compound	symmetry	system	theory	remark	result
alpha-Al (311)	-	3.6 Å film	DFT (LDA)	-	density of states within about 0.2 eV of the Fermi level 0.637 states/eV per atom
B1 CdSe (110)	-	16.0 Å film	DFT (PBEsol)	doubtful	density of states within about 0.2 eV of the Fermi level 0.160 states/eV per atom
hexagonal Nb1 Se2	No. 194	-	DFT (PBE)	-	density of states within about 0.2 eV of the Fermi level 0.852 states/eV per atom
orthorhombic Bi1 In1 Ni2 (100)	No. 31	6.0 Å film	PW91	-	density of states within about 0.2 eV of the Fermi level 0.696 states/eV per atom
tetragonal Ga4 Mo2 Sc1	No. 139	-	DFT (PBEsol)	-	density of states within about 0.2 eV of the Fermi level 0.485 states/eV per atom
orthorhombic Ag3 Pd1	No. 58	-	optB86b-vdW	-	density of states within about 0.2 eV of the Fermi level 0.352 states/eV per atom
3C-Ag (001)	-	10.4 Å film	DFT (PBEsol)	-	density of states within about 0.2 eV of the Fermi level 0.260 states/eV per atom
LuSc2N3	P-3m1	(10-10) surface, 8.4 Å film	DFT (PBEsol)	-	density of states within about 0.2 eV of the Fermi level 0.292 states/eV per atom
monoclinic Nb1 S2 Te2 W1	No. 8	2D form, 1 layer	r²SCAN+rVV10	-	density of states within about 0.2 eV of the Fermi level 0.587 states/eV per atom
AlRhCo2	Pmmm	(110) surface, 4.2 Å film	DFT (PBEsol)	-	density of states within about 0.2 eV of the Fermi level 1.028 states/eV per atom; spin polarisation near the Fermi level -54.09 %; largest spin moment on one atom 1.561 μB
C11b Hf₂Cu (001)	-	22.3 Å film	WC	-	density of states within about 0.2 eV of the Fermi level 1.153 states/eV per atom
Tc	Fm-3m	(001) surface, 9.7 Å film	DFT (PBE)	-	density of states within about 0.2 eV of the Fermi level 1.229 states/eV per atom
CoNiAl2	P21	(001) surface, 9.1 Å film	DFT (r2SCAN)	-	density of states within about 0.2 eV of the Fermi level 0.579 states/eV per atom
rutile MoO₂ (001)	-	7.9 Å film	DFT (LDA)	doubtful: the cells may differ in a second way, such as a distortion that only some of them made, so their differences needn't come from the stated change	density of states within about 0.2 eV of the Fermi level 0.547 states/eV per atom; largest spin moment on one atom 0.002 μB
Co1 Fe2	-	(010) thin film, about 8 Å thick ({110} on the underlying cubic axes), with Ru for the outermost Fe	DFT (r2SCAN)	-	density of states within about 0.2 eV of the Fermi level 0.911 states/eV per atom; spin polarisation near the Fermi level -15.98 %; largest spin moment on one atom 2.807 μB
AlB2-type MgB₂ (112̄0)	-	10.6 Å film	DFT (LDA)	-	density of states within about 0.2 eV of the Fermi level 0.300 states/eV per atom